Calculated properties

According to r2SCAN, Pr2O3 [Ia-3] has a single-axis rms displacement u<sub>rms</sub> (Pr, 298 K) of 0.068 Å and a single-axis rms displacement u<sub>rms</sub> (O, 298 K) of 0.082 Å.

At the r2SCAN level, Ca4(CN2)N2 [Pnma] shows a single-axis rms displacement u<sub>rms</sub> (Ca, 298 K) of 0.087 Å, a single-axis rms displacement u<sub>rms</sub> (C, 298 K) of 0.101 Å and a single-axis rms displacement u<sub>rms</sub> (N, 298 K) of 0.108 Å.

At the r2SCAN+U level, K<sub>2</sub>Co(H<sub>2</sub>P<sub>2</sub>O<sub>7</sub>)<sub>2</sub>·2H<sub>2</sub>O [P-1] shows a single-axis rms displacement u<sub>rms</sub> (K, 298 K) of 0.165 Å, a single-axis rms displacement u<sub>rms</sub> (Co, 298 K) of 0.109 Å, a single-axis rms displacement u<sub>rms</sub> (H, 298 K) of 0.172 Å, a single-axis rms displacement u<sub>rms</sub> (P, 298 K) of 0.109 Å and a single-axis rms displacement u<sub>rms</sub> (O, 298 K) of 0.138 Å.

At the r2SCAN level, Ca<sub>2</sub>O<sub>16</sub>Zr<sub>7</sub> [R-3] shows a single-axis rms displacement u<sub>rms</sub> (Ca, 298 K) of 0.085 Å, a single-axis rms displacement u<sub>rms</sub> (Zr, 298 K) of 0.057 Å and a single-axis rms displacement u<sub>rms</sub> (O, 298 K) of 0.076 Å.

According to r2SCAN+rVV10, ordered Rb<sub>0.5</sub>K<sub>0.5</sub>NaS [P4mm] has a single-axis rms displacement u<sub>rms</sub> (Rb, 298 K) of 0.142 Å, a single-axis rms displacement u<sub>rms</sub> (K, 298 K) of 0.164 Å, a single-axis rms displacement u<sub>rms</sub> (Na, 298 K) of 0.131 Å and a single-axis rms displacement u<sub>rms</sub> (S, 298 K) of 0.121 Å.

At the r2SCAN+rVV10 level, Ruddlesden-Popper Ba<sub>3</sub>S<sub>7</sub>Zr<sub>2</sub> [P4<sub>2</sub>/mnm] shows a single-axis rms displacement u<sub>rms</sub> (Ba, 298 K) of 0.130 Å, a single-axis rms displacement u<sub>rms</sub> (Zr, 298 K) of 0.091 Å and a single-axis rms displacement u<sub>rms</sub> (S, 298 K) of 0.134 Å.

According to r2SCAN, FGeSr [R-3m] has a single-axis rms displacement u<sub>rms</sub> (Sr, 298 K) of 0.093 Å, a single-axis rms displacement u<sub>rms</sub> (Ge, 298 K) of 0.087 Å and a single-axis rms displacement u<sub>rms</sub> (F, 298 K) of 0.107 Å.

At the r2SCAN+U level, MgNiF4 [I41md] shows a single-axis rms displacement u<sub>rms</sub> (Mg, 298 K) of 0.077 Å, a single-axis rms displacement u<sub>rms</sub> (Ni, 298 K) of 0.071 Å and a single-axis rms displacement u<sub>rms</sub> (F, 298 K) of 0.093 Å.

At the r2SCAN+rVV10 level, As<sub>4</sub>BrKO<sub>6</sub> [P6/mmm] shows a single-axis rms displacement u<sub>rms</sub> (K, 298 K) of 0.171 Å, a single-axis rms displacement u<sub>rms</sub> (As, 298 K) of 0.107 Å, a single-axis rms displacement u<sub>rms</sub> (O, 298 K) of 0.130 Å and a single-axis rms displacement u<sub>rms</sub> (Br, 298 K) of 0.164 Å.

At the r2SCAN+rVV10 level, Sb<sub>2</sub>Te<sub>3</sub> [P-3m1] shows a single-axis rms displacement u<sub>rms</sub> (Sb, 298 K) of 0.121 Å and a single-axis rms displacement u<sub>rms</sub> (Te, 298 K) of 0.108 Å.

According to r2SCAN+rVV10, ordered Ba<sub>0.25</sub>Ca<sub>0.75</sub>Se [P4/mmm] has a single-axis rms displacement u<sub>rms</sub> (Ba, 298 K) of 0.093 Å, a single-axis rms displacement u<sub>rms</sub> (Ca, 298 K) of 0.108 Å and a single-axis rms displacement u<sub>rms</sub> (Se, 298 K) of 0.104 Å.

At the r2SCAN+U level, AgCoF<sub>3</sub> [R-3c] shows a single-axis rms displacement u<sub>rms</sub> (Ag, 298 K) of 0.137 Å, a single-axis rms displacement u<sub>rms</sub> (Co, 298 K) of 0.089 Å and a single-axis rms displacement u<sub>rms</sub> (F, 298 K) of 0.144 Å.